Simulation summary

Calculations on BiSbSnZn (R3m) with r2SCAN+rVV10 yield a formation enthalpy of 0.04 eV per atom.
With r2SCAN, we obtain for PbLa2S4 (I-42d) a formation enthalpy of -1.97 eV per atom.
With r2SCAN, we obtain for KScMo2O8 (P-3m1) a formation enthalpy of -2.58 eV per atom.
With r2SCAN, we obtain for L21 Cu$_2$InTi a formation enthalpy of -0.16 eV per atom.
Calculations on Bi$_2$NiPdSr (P2$_1$/m) with r2SCAN+rVV10 yield a formation enthalpy of -0.49 eV per atom.
With r2SCAN, we obtain for Bi$_4$Ca$_3$ (Fdd2) a formation enthalpy of -0.79 eV per atom.
Calculations on O$_6$TiV$_2$ (Cm) with r2SCAN+U yield a formation enthalpy of -2.65 eV per atom.
Calculations on alpha-Sb$_2$Te$_3$ with rev-vdW-DF2 yield a formation enthalpy of -0.12 eV per atom. Experimentally, it has a formation enthalpy of -57 kJ/mol (trigonal).
With r2SCAN, we obtain for zinc-blende MgSe (F-43m) a formation enthalpy of -1.47 eV per atom. Experiment gives MgSe (phase not stated) a formation enthalpy of -65.2 kcal/mol, or -1.41 eV/atom (298 K).
Calculations on Bi$_3$In$_5$ (I4/mcm) (nonmagnetic calculation) with r2SCAN+rVV10 yield a formation enthalpy of 0.02 eV per atom.
Calculations on BaO$_{12}$Sc$_2$Te$_4$ (P$\bar{1}$) with r2SCANh yield a formation enthalpy of -2.09 eV per atom.
Calculations on Be$_2$InZr$_2$ (P4/mbm) with r2SCAN yield a formation enthalpy of -0.35 eV per atom.
With r2SCAN, we obtain for Fe$_2$Si$_3$ (P$\bar{3}$m1) a formation enthalpy of -0.17 eV per atom.
Calculations on GdMnSi (P4/nmm) with r2SCAN yield a formation enthalpy of -0.65 eV per atom.
With r2SCAN, we obtain for Ca$_2$Ni$_7$P$_3$Sc (I$\bar{4}$m2) a formation enthalpy of -0.73 eV per atom.
With r2SCAN, we obtain for Ca$_2$O$_{12}$SrY$_6$ (P$\bar{6}$) a formation enthalpy of -3.60 eV per atom.
Calculations on CsCl-type InRh with r2SCAN yield a formation enthalpy of -0.52 eV per atom.
With r2SCAN, we obtain for Al$_3$O$_7$SmSr (Cmm2) a formation enthalpy of -3.43 eV per atom.
With r2SCAN, we obtain for O$_2$Zr (P2$_1$/m) a formation enthalpy of -3.72 eV per atom. Experiment gives O2Zr (phase not stated) a formation enthalpy of -1098 kJ/mol (298.15 K).
With r2SCAN, we obtain for Ca$_2$LaO$_6$Ta (Pc) a formation enthalpy of -3.45 eV per atom.
Calculations on Cu$_2$SnTe$_3$ (Imm2) with r2SCAN yield a formation enthalpy of -0.17 eV per atom. Measurements on Cu2SnTe3 (phase not stated) find a formation enthalpy of -118.7 kJ/mol (298 K, EMF).
Calculations on Ba$_2$Te$_3$ (P$\bar{1}$) with r2SCAN yield a formation enthalpy of -1.64 eV per atom.
With r2SCAN, we obtain for LiCu2Si (Fm-3m) a formation enthalpy of -0.21 eV per atom.
Calculations on C$_3$Fe$_{17}$Tm$_2$ (R$\bar{3}$m) with r2SCAN yield a formation enthalpy of -0.07 eV per atom.
With r2SCAN+rVV10, we obtain for In$_2$O$_4$Sr (Pnma) a formation enthalpy of -2.31 eV per atom.
With r2SCANh, we obtain for AsLaTe (Pnma) a formation enthalpy of -1.56 eV per atom.
Calculations on NdCo2In (#51) with r2SCAN yield a formation enthalpy of -0.24 eV per atom.
With r2SCAN, we obtain for CaAl2Si2-type As$_2$BaMg$_2$ a formation enthalpy of -1.15 eV per atom.
Calculations on ScTiN2 (R-3m) with PBEsol yield a formation enthalpy of -2.01 eV per atom.
With r2SCAN, we obtain for HfOS (P213) a formation enthalpy of -2.81 eV per atom.
Calculations on SnTeZr (P4/nmm) with r2SCAN+rVV10 yield a formation enthalpy of -0.83 eV per atom.
With r2SCAN, we obtain for CaGe$_2$Zn (P$\bar{3}$m1) a formation enthalpy of -0.37 eV per atom.